Calculated properties

With DFT (LDA), we obtain for Zn_Ni in O1-NiO2 (16.7% Zn) a calculated largest energy gap near the Fermi level of 0.326 eV and a calculated energy gap between occupied and unoccupied states of 0.070 eV.
Calculations on CrIr2Rh in I4/mmm with DFT-PBEsol yield a min. optical phonon freq. at Γ (imag. as negative) of 144.6 cm⁻¹.
With optB86b-vdW, we obtain for Si_Te in tetradymite-type Sb2SeTe2 in No. 166 (1 in 14) (remark: doubtful: it includes the strain energy of another functional's geometry) a substitutional energy of 1.9 eV.
With rev-vdW-DF2, we obtain for the Al2 Pt1 Y1 Zn1 (100) surface in No. 107 (12.2 Å film) (remark: doubtful: it includes the strain energy of another functional's geometry) a surface energy per unit area of 1.6 J m-2.
With DFT (LDA), we obtain for the Ni4 Ru1 (110) surface in No. 87 (7.9 Å film) (remark: doubtful: it includes the strain energy of another functional's geometry) a surface energy per unit area of 3.2 J m-2.
Calculations on the (100) surface of Sr4Bi2O in I4mm (5.0 Å film) with DFT (r2SCAN) yield an EA of 1.7 eV.
With DFT-PBEsol, we obtain for the Al2 As2 In3 P3 (100) surface in No. 44 (6.1 Å film) a calculated E_gap of 0.2 eV.
Calculations on the As2 Sb1 Sn4 (101) surface in No. 121 (10.5 Å film) with PET-OMat-S (machine-learned potential) yield a surface energy per unit area of 0.4 J m-2.
Calculations on C3 Co1 N3 Sr3 in No. 176 with PET-OMat-S (machine-learned potential) yield an enthalpy of formation of -0.7 eV atom⁻¹.
With rVV10, we obtain for S4 Sb6 Te5 in No. 12 a calculated E_gap of 0.3 eV.
With hybrid DFT (HSE06), we obtain for Se_O in O2 Pd1 Ra1 in No. 63 (1 in 16) a substitutional energy of 1.5 eV.
Calculations on N_i^{0} in F3 N2 O1 Sr6 in No. 12 (36-atom cell) with DFT-PBEsol yield a mean density of states in a window of roughly ±0.4 eV centred on EF of 0.007 states/eV per atom.
Calculations on Ir_Ni^{0} (next to 8 Al) in Al6 Ir1 Ni3 Pt2 in No. 99 (48-atom cell) with r2SCAN+rVV10 yield a mean density of states in a window of roughly ±0.4 eV centred on EF of 0.362 states/eV per atom.
With WC, we obtain for S_P in Na2 P1 Se3 in No. 64 (1 in 4) a calculated energy gap between occupied and unoccupied states of 0.000 eV.
Calculations on a neutral In vacancy (next to 12 Cu and 4 In) in AgCu8In3 in P3m1 (36-atom cell, from the pure elements) with hybrid DFT (HSE06) (remark: doubtful: it includes the strain energy of another functional's geometry) yield a formation enthalpy of 1.2 eV.
Calculations on the (11-20) surface of ZnMoF6 in R-3 (10.4 Å film) with DFT (r2SCAN) yield a net spin moment of 0.2 μB/atom.
With hybrid DFT (HSE06), we obtain for the Co1 Gd1 Si3 (100) surface in No. 107 (6.0 Å film) (remark: doubtful: it includes the strain energy of another functional's geometry) a surface energy per unit area of 1.4 J m-2.
Calculations on Al_Si (site 1 of 3) in Ir3 Si5 Y2 in No. 15 (1 in 20) with PET-OMAD-S (machine-learned potential) yield a substitutional energy of 0.4 eV.
Calculations on V_In^{0} (site 4 of 4) in Al1 Ga2 In4 P7 in No. 160 (42-atom cell, from the pure elements) with DFT (r2SCAN) yield a formation enthalpy of 4.3 eV.
Calculations on the As1 Au1 Ca1 (11-20) surface in No. 186 (6.6 Å film) with DFT (LDA) yield an EA of 3.7 eV.
With MS1, we obtain for the (010) surface of Ga2AlB2P5 in Cm (7.1 Å film) an E_vac − E_VBM of 5.7 eV.
Calculations on the Au1 Cl1 Rb2 (10-10) surface in No. 166 (8.1 Å film) with PET-MAD-S 1.6 (machine-learned potential) yield a surface energy per unit area of 0.3 J m-2.
With DFT (r2SCAN), we obtain for Ge_Si in Ca1 La2 Si2 in No. 127 (1 in 12) a mean density of states in a window of roughly ±0.4 eV centred on EF of 0.440 states/eV per atom.
Calculations on Mo10 Ta4 Ti1 W1 in No. 65 with DFT (r2SCAN) yield an enthalpy of formation of -0.1 eV atom⁻¹.